First-principles data

1. Mg$_4$Ir$_2$In$_5$ (space group P2/m, #10): r²SCAN ε$_1$ at 633 nm -17, ε$_2$ at 633 nm 23
2. CsRb$_2$Ag$_3$P$_2$ (space group R$\bar{3}$m, #166): r2SCAN+rVV10 volume 28.5 Å³ per atom
3. BiNiF$_5$ (space group C2/c, #15): r2SCAN+U electron effective mass 3.00 m_0
4. YPtGa5 (space group P4/mmm): r²SCAN density of electronic states at ε$_F$ 0.34 per eV per atom
5. NbAsO4 (space group Pnna): r²SCAN E$_f$ -2.16 eV/atom
6. Sr$_2$Ag$_4$Zn$_5$ (space group Fmmm, #69): r²SCAN single-crystal elastic constant C11 84.4 GPa, single-crystal elastic constant C12 41.2 GPa, single-crystal elastic constant C13 61.3 GPa, single-crystal elastic constant C22 75.4 GPa, single-crystal elastic constant C23 46.9 GPa, single-crystal elastic constant C33 97.0 GPa
7. AgAu4Zn2 (space group I4/mmm): r²SCAN electric field gradient V$_{zz}$ at Ag -6.19 ×10²¹ V/m², η of the EFG at Ag 0.00, electric field gradient V$_{zz}$ at Zn 4.06 ×10²¹ V/m², η of the EFG at Zn 0.17, absolute value of eQV_zz/h at the zinc nucleus 12.0 MHz, highest NQR transition frequency for Zn 3.57 MHz
8. Cs2KInCl5 (space group Cmc21): r2SCAN+rVV10 mean Bader atomic volume of cesium 37.9 Å³, mean Bader atomic volume of potassium 21.9 Å³, mean Bader atomic volume of indium 21.1 Å³, mean Bader atomic volume of chlorine 34.8 Å³
9. YbB$_4$O$_7$ (space group Pmn2$_1$, #31): HSE theoretical lowest direct bandgap 4.94 eV, theoretical band gap with SOC 4.28 eV, theoretical lowest direct energy gap with spin–orbit effects 4.28 eV
10. Rb$_2$InAlSe$_4$ (space group Fddd, #70): r2SCAN+rVV10 energy above the convex hull 72 meV atom⁻¹, E$_{coh}$ 3.52 eV/atom, density 3.98 g/cc
11. ZnVF6 (space group P-1): r2SCAN+U magnetic moment at the V site 0.79 Bohr magnetons
12. Zr$_3$VTe$_8$ (space group C2/m, #12): r2SCAN+rVV10 net spin moment 0.15 μB/atom
13. Li$_2$BeB$_2$O$_5$ (space group C2/c, #15): r²SCAN electron mass 2° off the [101] direction 0.46 m_0, electron mass 20° off the [10$\bar{1}$] direction 0.69 m_0, electron effective mass m$_e$* along the b direction 1.2 m_0
14. Hf$_5$In$_2$Al (space group I4/mmm, #139): r²SCAN E$_f$ -0.27 eV/atom
15. NaCe$_2$N$_3$ (space group Immm, #71): r2SCAN shifted to the HSE06 gap n$_a$(589 nm) 3.39, refractive index for 589 nm light polarised parallel to the b-axis 3.03, RI at 589 nm (along c) 3.15
16. YBiIrO6 (space group P-31c): r²SCAN theoretical lowest direct bandgap 0.44 eV, theoretical band gap with SOC 0.21 eV